Computed values

When the reaction Si-Si + H2O → Si-OH + H-Si of one molecule with one Si-Si bond in hydrogenated a-Si containing 10 atomic percent hydrogen (represented by H$_{12}$Si$_{108}$) (at one 2.34 Å bond picked as typical, with the attacked Si bonded to 4 Si, and the leaving Si to 4 Si at angles of 106°, 106° and 109° to the bond, in the product) is calculated with r2SCAN+rVV10 (remark: a learned potential made the glass; other bonds change too), the distance between the attacked and leaving Si atoms is 3.06 angstrom, the distance between the attacked Si and the O of the molecule is 1.77 angstrom, the separation between the incoming molecule's O and the transferred H is 2.29 angstrom and the leaving Si–transferred H separation is 1.56 angstrom.
When the elementary step Al(CH$_{3}$CH(CH$_{2}$)CH$_{3}$)2* + ScI$_{3}$* → Al(CH$_{3}$CH(CH$_{2}$)CH$_{3}$)2I* + ScI$_{2}$* on Al$_{3}$Sc(111) with mixed Al/Sc termination is calculated with r2SCAN+rVV10//rev-vdW-DF2 (remark: the same calculation in rev-vdW-DF2 missed its lab check; close to its periodic image, so may depend on the cell's size), the activation energy E$_{a}$ (reference: reactants adsorbed separately) is 1.46 eV.
We ran r2SCAN-D4//PBE0-D3(BJ) on the gas-phase reaction SbH2Ph → SbH2 + Ph (remark: not checked against measurements) and found that its DH_298 (bond dissociation enthalpy) is 251.5 kJ/mol.
When tetragonal (P42/nmc) HfO2 with Ti on 12.5% of the cation sites (clamped to the polar phase's (001) plane at 0% biaxial strain, in its own lowest orientation, one quasi-random Hf28Ti4O64 cell) is calculated with r2SCAN+rVV10 (remark: the tetragonal cell is distorted, and is tetragonal only on average), the mean Ti charge state from Bader partitioning, positive for electron loss is 2.34 e, the mean Hf charge state from Bader partitioning, positive for electron loss is 2.73 e and the mean O charge state from Bader partitioning, positive for electron loss is -1.34 e.
We ran r2SCAN + T-matrix on As on the Al site in AlN (charge-neutral) (remark: not checked against measurements) and found that its resonance frequency for phonon scattering is 3.5 THz.
We ran scalar-relativistic Hartree-Fock on an isolated pair of neutral Nb and Cs atoms (lowest electronic state found, head-on collision, by centre-of-mass energy) (remark: not checked against measurements) and found that its internuclear separation at closest approach for E = 1000 eV is 0.714 angstrom and its internuclear separation at closest approach for E = 3000 eV is 0.510 angstrom.
We ran HSE06-D3(BJ)//r2SCAN+rVV10 on the reaction As4(g) → As4* (adsorption of a growth species) on H-terminated GaP(001)-(2×2) (one H on each dimer, 1.18 nm² cell) (remark: its k-points omit Γ, so the gap may be too wide) and found that its theoretical gap of the thin slab with its surface states (before adsorption) is 2.46 eV, its highest occupied level of the slab (before adsorption, relative to vacuum) is -5.35 eV, its lowest unoccupied level of the slab (before adsorption, relative to vacuum) is -2.90 eV, its theoretical gap of the thin slab with its surface states (with the molecule adsorbed) is 2.44 eV, its highest occupied level of the slab (with the molecule adsorbed, relative to vacuum) is -5.24 eV and its lowest unoccupied level of the slab (with the molecule adsorbed, relative to vacuum) is -2.80 eV.
When the third transition state in the aqueous cleavage of the Si-O bond of Si(NH2)2(OH)-OSiH3 (a cluster model of silicon oxynitride) by acid hydrolysis with H3O⁺ (3 further explicit waters, etchant at 1 mol/L, associative path; at this point: 2 H transfers) is calculated with B3LYP-D4/C-PCM, the Si–O distance to the leaving group is 1.663 angstrom and the imaginary-mode frequency ν$_{i}$ (magnitude) is 515 cm-1.
When an O atom (in OS; bonded to S, and to Si of the surface) of reacted SOCl2 (split into OS (on Co and Si) and 2 × Cl (on Co and Si)) on pristine CoSi$_{2}$(111) terminated by a complete Si–Co–Si triple layer (0.91 nm⁻² coverage) is calculated with PBEsol ΔSCF on r2SCAN+rVV10 geometries (remark: not checked against measurements; other products may be lower), the O 1s CLS vs. S-bonded O in gas-phase SOCl$_{2}$ (WF of the adsorbate-free surface added) is -3.02 eV.
We ran hybrid DFT (HSE06) on an O vacancy with Mg in place of Hf beside it near the interface of amorphous HfO2 on amorphous InGaZnO4 (0.0 Å into the a-HfO$_{2}$ from interface 1) (remark: one site in one model; one charge is only metastable; includes a wider rearrangement of the stack; this method missed its lab check) and found that its E$_{t}$ − E$_{v}$ (0/-1), a-InGaZnO$_{4}$ is 5.08 eV, its E$_{t}$ − E$_{v}$ (0/-2), a-InGaZnO$_{4}$ is 4.08 eV and its E$_{t}$ − E$_{v}$ (-1/-2), a-InGaZnO$_{4}$ is 3.08 eV.
We ran RPBE + transition-state theory with r2SCAN vibrations on Mo$_{3}$Al in Pm$\bar{3}$n, No. 223 (exactly stoichiometric) (remark: the same calculation in r2SCAN missed its lab check on diffusion in compounds; a lower path may exist) and found that its activation energy for net-transport (non-tracer) diffusion of whole formula units at 300 °C is 6.65 eV, its log10 D of whole formula units (D in cm²/s, net transport, not tracer) at 100 °C is -86.4, its log10 D of whole formula units (D in cm²/s, net transport, not tracer) at 300 °C is -55.1 and its log10 D of whole formula units (D in cm²/s, net transport, not tracer) at 400 °C is -46.4.
We ran transition-state theory on r2SCAN+rVV10 on (dimethylamino)trimethylsilane adsorbed on TiN(111):NH (one NH in each N site of the next layer to grow) (0.93 nm² periodic slab model) (remark: not checked against measurements) and found that its Arrhenius desorption activation energy of the intact molecule at 250 °C is 0.55 eV, its log10 of the desorption prefactor of the molecularly adsorbed species in s⁻¹ at 250 °C is 17.6, its 150 °C rate constant for desorption as the intact molecule, as log10(k/s⁻¹) is 11.0, its 250 °C rate constant for desorption as the intact molecule, as log10(k/s⁻¹) is 12.3 and its 350 °C rate constant for desorption as the intact molecule, as log10(k/s⁻¹) is 13.1.